Simulation summary

Compound  System  Method  Remark  Result
bare (100)-oriented germanium surface with asymmetric dimers in a primitive (2×2) pattern  C atom (bonded to N and 2 C; one of 2 alike) of intact adsorbed benzotriazole, coverage 0.78 per nm²  HSE06 ΔSCF on r²SCAN+rVV10 geometries  its lab check passed, but had no case like this; less sure, as electrons probably drifted into a level that the hole pulls down  core-level C 1s binding energy (from the vacuum level of the adsorbate-free surface, calibrated to one measured line) 291.41 eV
(101)-oriented α-cristobalite SiO₂ with 4.9 × 10¹⁴ surface OCH₃ groups/cm²  C atom (in C2H5S; bonded to 2 H, C and S) of reacted EtSH (split into C3H8S (with CH3 from the slab, with no bond to the surface) and H (on O)), coverage 0.61 per nm²  HSE06 ΔSCF on r²SCAN+rVV10 geometries  its lab check passed, but had no case like this; other products may be lower  core-level C 1s binding energy (from the vacuum level of the adsorbate-free surface, calibrated to one measured line) 290.39 eV
aminated (001)-oriented monoclinic HfO₂ with surface densities of 3.8 nm⁻² for bridging NH₂ and 3.8 nm⁻² for bridging OH  C atom (in C8H25HfN4; bonded to 3 H and N; one of 8 alike) of reacted Hf(NMe2)4 (turned into C8H25HfN4 (with H from the slab, on N and O)), coverage 0.95 per nm²  PBEsol ΔSCF on r²SCAN+rVV10 geometries  its lab check passed, but had no case like this; the surface is metastable, as it has a lower form; other products may be lower  core-level C 1s binding energy (from the vacuum level of the adsorbate-free surface, calibrated to one measured line) 289.54 eV
Ru(0001) (clean surface)  C atom (bonded to O and 2 C, and to Ru of the surface; one of 2 alike) of intact adsorbed 2,2,6,6-tetramethyl-3,5-heptanedione (enol), coverage 0.63 per nm²  RPBE ΔSCF on r²SCAN+rVV10 geometries  its lab check passed, but had no case like this  core-level C 1s binding energy (from the Fermi level, calibrated to one measured line) 284.99 eV